Within r²SCAN, NaMgAlB26C6N20 (space group P3, trigonal) is found to have a G-modulus of 80 GPa and an E of 197 GPa.
Within r2SCAN+rVV10, KB3C2N2 (space group P-6, hexagonal) is found to have a formation energy per atom of -0.79 eV atom⁻¹.
Within a learned potential, on slabs that it relaxed and DFT didn't, NiFe4Te4 (space group I4/m, tetragonal) is found to have an average surface energy of the equilibrium crystal shape from slabs relaxed with a machine-learned potential rather than DFT of 0.50 J/m², a Wulff area fraction of the main facet family from slabs relaxed with a machine-learning potential but not with DFT of 65 %, an equilibrium crystal shape (ECS) flatness (slabs relaxed by ML potential, not DFT) of 1, an elongation of the Wulff construction from slabs optimized with a machine learning interatomic potential but not with DFT of 2.18 and a sphericity Ψ of the Wulff construction from slabs optimized with a machine-learned interatomic potential and not with DFT of 0.84.
ReTcC (space group P63mc, hexagonal) was studied in r²SCAN, where its mean atomic volume equals 11.4 A^3/atom.
CdZnAsCl (space group Pna21, orthorhombic) was studied in r²SCAN, where its density ρ equals 4.61 g/cm3, its decomposition energy ΔEd (compound minus competing phases) equals 36 meV per atom and its cohesive energy equals 2.29 eV atom⁻¹.
Sc6Nb2C7 (space group Fm-3m) was studied in r²SCAN, where its magnetization M equals 0.06 Bohr magnetons per atom.
β-TaON (space group P21/c, monoclinic) was studied in r²SCAN, where its formation energy per atom equals -2.18 eV atom⁻¹.
Within HSE, (NH4)3RbSn4Cl12 (space group P1) is found to have a theoretical Eg of 4.03 eV.
Al7O2 (space group P-3m1, trigonal) was studied in r2SCAN+rVV10, where its mean atomic volume equals 13.4 A^3/atom.
Within r²SCAN, TaO (space group Pm-3m, cubic) is found to have a γ (most stable face and termination) of 0.69 J/m² and an electron work function for the energetically most favorable surface orientation and termination of 2.87 eV.
Within HSE06 with spin-orbit coupling, ZnInGa2As3Te (space group Pc) is found to have a HSE06 band-gap energy (SOC included) of 1.02 eV, a VB-edge spin splitting Δv from HSE06 of 0.000 meV, a VBM k-linear spin-splitting strength (HSE06+SOC) of 0.27 eV Å, a Rashba character of the spin texture around the valence band maximum in HSE06 of 55 %, a HSE06 VB-edge uniaxial spin fraction of 100 % and an overall uniaxial spin fraction at the valence band maximum in HSE06 of 95 %.
Within r²SCAN, KSc2OTe2 (space group P4/mmm) is found to have a density ρ of 4.31 g/cm3, a cohesive energy of 4.73 eV atom⁻¹ and a total DOS at the Fermi energy of 0.404 per eV per atom.
YAl3Se6 (space group P-31c, trigonal) was studied in r²SCAN, where its density ρ equals 2.93 g/cm3, its decomposition energy ΔEd (compound minus competing phases) equals -4 meV per atom and its cohesive energy equals 4.31 eV atom⁻¹.
beta-Ga2Se3 (space group Cc, monoclinic) was studied in r²SCAN, where its ion-clamped dielectric constant (r²SCAN) equals 6.89. In experiments on Ga2Se3 (phase not stated), the electronic permittivity is 8.9.
YFeGe2O7 (space group P21/c) (ion: Cu, by: interstitial, directions: 1) was studied in r2SCAN+U (on a learned potential's structures, which DFT didn't relax again where its forces were small, with any size correction from that potential's own relaxations), where its copper interstitial migration energy along the most favorable pathway equals 0.74 eV.
Within r²SCAN, the (100) surface of GeRuO4 (space group Cmmm) is found to have an E_surf of 1.23 J/m².